When CaRhSi [#14] is calculated with r2SCAN meta-GGA, the bandwidth of hyperbolic dispersion is 0.00 eV and the mean imaginary part of the interband dielectric function from 800 to 2500 nm is 32. We ran r2SCAN meta-GGA on CaRhZn4 [#51] and found that its bandwidth of hyperbolic dispersion is 0.00 eV and its mean imaginary part of the interband dielectric function from 800 to 2500 nm is 55. We ran r2SCAN meta-GGA on Zr2TiRh2In3 [Amm2] and found that its bandwidth of hyperbolic dispersion is 0.00 eV and its mean imaginary part of the interband dielectric function from 800 to 2500 nm is 44. When La3Bi2S [P-3m1] is calculated with r²SCAN+rVV10, the bandwidth of hyperbolic dispersion is 0.10 eV and the mean imaginary part of the interband dielectric function from 800 to 2500 nm is 9.9. When Au5GeSb4 [#139] is calculated with r2SCAN meta-GGA, the bandwidth of hyperbolic dispersion is 0.00 eV and the mean imaginary part of the interband dielectric function from 800 to 2500 nm is 31. We ran r²SCAN+rVV10 on Ba2SbSe3 [#71] and found that its bandwidth of hyperbolic dispersion is 1.02 eV and its mean imaginary part of the interband dielectric function from 800 to 2500 nm is 9.3. When MgIn [#141] is calculated with r2SCAN meta-GGA, the bandwidth of hyperbolic dispersion is 0.00 eV and the mean imaginary part of the interband dielectric function from 800 to 2500 nm is 56. When CaLa2Pt4Ga3 [P-4m2] is calculated with r2SCAN meta-GGA, the bandwidth of hyperbolic dispersion is 0.00 eV and the mean imaginary part of the interband dielectric function from 800 to 2500 nm is 35. When LaSc2Mg [P4mm] is calculated with r2SCAN meta-GGA, the bandwidth of hyperbolic dispersion is 0.00 eV and the mean imaginary part of the interband dielectric function from 800 to 2500 nm is 44. We ran r2SCAN meta-GGA on Mg4AgAu [#12] and found that its bandwidth of hyperbolic dispersion is 0.00 eV and its mean imaginary part of the interband dielectric function from 800 to 2500 nm is 36. We ran r2SCAN meta-GGA on ordered LaAg2In0.5Ga1.5 [#115] and found that its bandwidth of hyperbolic dispersion is 0.00 eV and its mean imaginary part of the interband dielectric function from 800 to 2500 nm is 31. We ran r2SCAN meta-GGA on Sc2Ir4GaSi3 [P-4m2] and found that its bandwidth of hyperbolic dispersion is 0.00 eV and its mean imaginary part of the interband dielectric function from 800 to 2500 nm is 32. When CaY2Cu [#123] is calculated with r2SCAN meta-GGA, the bandwidth of hyperbolic dispersion is 0.00 eV and the mean imaginary part of the interband dielectric function from 800 to 2500 nm is 30. When SrAg8In4 [#139] is calculated with r2SCAN meta-GGA, the bandwidth of hyperbolic dispersion is 0.00 eV and the mean imaginary part of the interband dielectric function from 800 to 2500 nm is 40. When LaAl5 [#191] is calculated with r2SCAN meta-GGA, the bandwidth of hyperbolic dispersion is 0.00 eV and the mean imaginary part of the interband dielectric function from 800 to 2500 nm is 61. We ran r2SCAN meta-GGA on Ni3Rh2Ga8 [Cmmm] and found that its bandwidth of hyperbolic dispersion is 0.00 eV and its mean imaginary part of the interband dielectric function from 800 to 2500 nm is 43.